First-principles data

At the rev-vdW-DF2 level, cod adsorbed on Cu(111) (cod: 1,5-cyclooctadiene) shows a max. C-C bond length (adsorbate) of 1.54 Å.

At the rev-vdW-DF2 level, Al(CH3CH(CH2)CH3)2(Me-amd)* on Al–Rh-terminated RhAl(110) (Me-amd: N,N'-dimethylacetamidinate) shows a max. C-C bond length (adsorbate) of 1.54 Å, a carbon–hydrogen bond length in the adsorbate of 1.15 Å, an aluminum–nitrogen bond length in the adsorbate of 2.11 Å and a longest C-N bond length in the adsorbate of 1.48 Å.